Calculated properties

[r²SCAN+rVV10] Ru_n cluster (n = 4) adsorbed on a 1T-phase PtSe2 monolayer, lowest heaped or upright form: shortest Ru-Ru distance in the cluster = 2.39 Å, distance to the nearest surface Se atom = 2.33 Å, sum of the Bader charges of the cluster atoms = 0.63 e, net Hirshfeld spin moment of the cluster = 3.0 Bohr magnetons, E_adh (vs. isolated cluster at its as-adsorbed geometry, positive if bound) = 5.93 eV
[r²SCAN+rVV10] a 4-layer stack of InSe in AbbA BccB AbbA BccB stacking, sites lettered from the bottom, anions in capitals (remark: not checked against measurements): difference in mean electrostatic potential at the atomic sites (layer 2 minus layer 1, counted from the bottom) = 11.6 mV, net electron transfer from layer 1 to the overlying layer 2 = 0.22 ×10¹² cm⁻², difference in mean electrostatic potential at the atomic sites (layer 3 minus layer 2, counted from the bottom) = 2.7 mV, net electron transfer from layer 2 to the overlying layer 3 = -0.36 ×10¹² cm⁻², difference in mean electrostatic potential at the atomic sites (layer 4 minus layer 3, counted from the bottom) = -15.8 mV, net electron transfer from layer 3 to the overlying layer 4 = 0.45 ×10¹² cm⁻²
[optB88-vdW//r²SCAN+rVV10] methylated amorphous SiO2 with 2.8 Si-CH3/nm² and 1.4 OH/nm² (model of SiOCH), octylphosphonic acid adsorbed, 2.90 nm² cell (remark: not checked against measurements; one patch of a glass that a learned potential made; the slab may have a lower form): molecular adsorption energy, E(surface + molecule) − E(surface) − E(molecule) = -1.74 eV
[r²SCAN-D4//rev-vdW-DF2] the sublimation 1/2 Ti2(C10H15N)2(NMe2)4(s) → TiC14H27N3(g) (C10H15N has SMILES [N-2]C12CC3CC(CC(C3)C1)C2), molecular crystal, space group P21/c, 2 formula units per primitive cell (remark: the same calculation in rev-vdW-DF2 missed its lab check on differences between like compounds): electronic energy change on sublimation (no vibrational terms) = 289.4 kJ mol⁻¹, sublimation enthalpy at 298 K, estimated as the static lattice energy magnitude minus 2RT = 284.5 kJ mol⁻¹
[HISS] one F atom replacing one O atom in a-InGaZnO4 cooled at a rate of 3 K ps⁻¹, at an O site originally bonded to Zn at 1.99 Å, In at 2.03 Å, In at 2.05 Å, Fermi level at the conduction band minimum, against ½F2 and ½O2 (remark: a learned potential made the glass; not checked against measurements; one site in one model; the ion has left its site, so it's more like an interstitial near a neutral vacancy): ΔE_f (charge -1) = 0.16 eV
[DFT (r2SCAN)] amorphous Ga-Zn oxide (Ga:Zn = 1:5), O atom (bonded to 1 Ga and 3 Zn at 1.85 to 2.07 Å), defect-free, quenched sample 2 (remark: such values missed their lab check; a learned potential made the glass): ¹⁷O QCC (C_Q) = -3.37 MHz, EFG asymmetry parameter η = 0.87
[HSE06-D3(BJ)//r²SCAN+rVV10 with a ωB97M-V cluster correction] Si(100)-(2×1), with one F on each dimer atom, etch step (*Si)SiF3 + *Si-F → *Si + *Si + SiF4(g) (SiF4 leaving, with a neighbour's F; once the site has reacted with 2 F2), 1.18 nm² cell (remark: r2SCAN+rVV10 missed its lab check on desorption): E_rxn to the isolated products = 1.03 eV, energy of the desorbed gaseous product relative to its adsorbed state = 0.37 eV
[harmonic transition-state theory on optB88-vdW//rev-vdW-DF2] decomposition of adsorbed CCHCHC(C)O to adsorbed CHCHC and adsorbed CCO on the Rh(211) surface (remark: the same calculation in rev-vdW-DF2 missed its lab check on barriers): log10(k_f/s⁻¹) at 200 °C = 3.1, log10(k_f/s⁻¹) at 300 °C = 5.0, log10(k_f/s⁻¹) at 400 °C = 6.3, log10 of the reverse rate constant in s⁻¹ at 300 °C, per site at unit coverages = 2.8
[HSE06 on r²SCAN geometries] amorphous In-Ga-Zn oxide (In:Ga:Zn = 4:2:3), O atom (neighbours Ga at 1.89 Å (which has 4 O), In at 2.08 Å (5 O), In at 2.21 Å (6 O); H at 1.86 Å; 1.86 Å from the defect) at interstitial H (charge 0; as H on metal; nearest metals In at 2.0 Å, In at 2.2 Å, Ga at 2.3 Å, In at 2.5 Å and In at 3.3 Å) (remark: a learned potential made the glass; this form is never the stable one in HSE06): local s spin magnetization inside the PAW sphere = 0.009 electrons, p component of the local spin magnetization in the PAW sphere = 0.174 electrons
[HISS] corundum (Al2O3), antimony incorporated on the aluminum sublattice, net spin 1 μB at charge +1 and 0 μB at charge 0 (remark: one charge is never the lowest (negative U); such values missed their lab check): E(q = +1, R_eq of q = 0) − E(q = +1, R_eq of q = +1) = 1.57 eV, Huang–Rhys factor in charge state +1, starting from the geometry of charge state 0 = 26, accepting-mode phonon energy ħΩ for charge state +1, along the +1/0 configuration coordinate = 51 meV, E(q = 0, R_eq of q = +1) − E(q = 0, R_eq of q = 0) = 1.71 eV, Huang–Rhys factor in charge state 0, starting from the geometry of charge state +1 = 30, accepting-mode phonon energy ħΩ for charge state 0, along the +1/0 configuration coordinate = 51 meV
[ωB97M-V/SMD//B3LYP-D4] the intermediate in the aqueous cleavage of the Si-O bond of Si(CH3)(OH)2-OSiH3 (a cluster model of a low-k organosilicate) by H2SO4, 3 further explicit waters, etchant at 1 mol/L, its parts already together, associative path; at this point: adduct: Si(central)–O(leaving) Wiberg index = 0.71, net atomic charge of the silicon centre from intrinsic atomic orbitals = 1.77 e, IAO charge on the leaving O = -1.01 e
[ωB97M-V//r²SCAN+rVV10] pyridine adsorbed on bare GaAs(110), coverage 0.74 per nm², intact (remark: the same calculation in r2SCAN+rVV10 missed its lab check): E_slab+ads − E_slab − E_ads,free = -1.42 eV
[DFT (PBEsol)] Mn at the Σ5 (210)[001] symmetric tilt grain boundary in bcc Mo, substituting for Mo, 1.13 solute atoms per nm² (remark: the functionals differ on the solute's moment): magnetic moment of the Mn solute = 0.61 Bohr magnetons
[r²SCAN+rVV10 on rev-vdW-DF2 geometries] bare monoclinic WO3(001), ordered monolayer of the carboxylic acid C5H10O2 (R-COOH → RCOO* + H*, R = butyl, H* on a surface anion), 3.69 molecules per nm², 2 per cell (remark: this kind of calculation missed its lab check; such changes were mostly too negative; protons moved, so the layer isn't quite the equation's product): work function change upon coating (vacuum level shift, no band bending) = -1.94 eV
[transition-state theory on ωB97M(2)//PBE0-D3(BJ)] gas-phase reaction SiMe3(tBu) → SiHMe3 + Me2C=CH2 (remark: not checked against measurements): log10 of the HPL rate constant k∞ in s⁻¹ at 200 °C = -29.0, log10 of the HPL rate constant k∞ in s⁻¹ at 300 °C = -21.6, log10 of the HPL rate constant k∞ in s⁻¹ at 400 °C = -16.4
[harmonic transition-state theory on RPBE//rev-vdW-DF2] elementary step SiCl3N(CH3)2* + * → SiCl2N(CH3)2* + Cl* on TaSi2(10-12) with Si termination: log10 of the reverse rate constant in s⁻¹ at 300 °C, per site at unit coverages = -4.4, log₁₀ of the surface reaction probability per collision from the gas phase at 300 °C = -18.5
[PBEsol (partly with r²SCAN force constants) + T-matrix and Boltzmann transport] bixbyite In2O3 in Ia-3, H on O's site, charge +1, no free-carrier scattering (remark: the same calculation in r2SCAN missed its lab check on dopants that give free carriers; the defect's scattering is probably a little low; rough, as an atom is too loosely held to be harmonic): phononic thermal conductivity at 300 K with 1 × 10¹⁷ defects per cubic centimeter = 12.8 W/m·K, lattice component of the thermal conductivity at 300 K with 1 × 10¹⁸ defects per cm³ = 12.7 W/m·K, lattice thermal conductivity (LTC) with 1 × 10^19 defects/cm^3 at T = 300 K = 12.3 W/m·K, lattice thermal conductivity (LTC) with 1 × 10^20 defects/cm^3 at T = 300 K = 9.91 W/m·K, k_L (300 K, defect conc. 1e21 cm⁻³) = 5.46 W/m·K
[r²SCAN-D4/SMD//B3LYP-D4] hydrolytic cleavage in water, aided by HF, of the silicon–fluorine bond of fluorinated SiO2 modeled as a Si(OSiH3)3–F cluster, 3 further explicit waters, etchant at 1 mol/L, an alternative to the lowest path found, associative path (remark: this method missed its lab check): free energy of activation ΔG_act (25 °C, max. rise from reactants or any prior minimum) = 77.2 kJ mol⁻¹
[rev-vdW-DF2] one Ti atom on free-standing monolayer 1H-TaS2 with two S vacancies, one in each face and as close as they can be (remark: not checked against measurements): through-plane migration barrier across the sheet from the landing site = 2.83 eV
[r²SCAN-D4//ωB97X-D3(BJ)] gas-phase dissociative ionization e⁻ + BF3(OMe2) → BF2(OMe2) + F⁺ + 2 e⁻ (remark: not checked against measurements): thermodynamic threshold energy at 0 K = 24.74 eV
[r²SCAN with HSE06 band edges] O4SiZr in I41/amd, arsenic incorporated on the zirconium sublattice, with the pure elements as reservoirs (remark: not checked against measurements): formation energy with the Fermi level at midgap = 9.89 eV, preferred defect charge q with the electron chemical potential at mid-gap = -1 e
[transition-state theory on r²SCAN+rVV10] bare tungsten(110), reaction [C4H11O3P]* + Mo(CO)6 → [C4H11O3P]Mo(CO)5* + CO at a full inhibitor layer of butylphosphonic acid (bound by BuPO3H2 → PC4H10O3* + ½ H2; 5.4 per nm²), 1.48 nm² cell, gas at 10 Pa (remark: not checked against measurements; from a constrained structure, not a true saddle; with estimated vibrations): Arrhenius E_a of the reaction from the adsorbed state at 250 °C = 5.33 eV, log10 of the forward prefactor in s⁻¹ at 250 °C, with the adsorbed state as the initial state = 10.0, log10 of the rate constant from the adsorbed state in s⁻¹ at 250 °C = -41.4, log10 γ (γ = reaction probability per collision) at 250 °C = -53.6
[r²SCAN+rVV10] adsorbate-free amorphous HfO2, reaction Hf* + TaCl5(g) → [1 Ta in Hf's place, with 1 Cl adsorbed]* + HfCl4(g) at a top Hf atom (originally bonded to 5 O), 1.19 nm² cell (remark: not checked against measurements; one patch of a glass that a learned potential made): ΔE of the conversion reaction = -1.19 eV
[PBEsol on rescaled r²SCAN cells] non-crystalline Ru50Ta50, without spin (remark: not checked against measurements; a learned potential made the glass): mass-to-volume ratio = 14.72 g/cm^3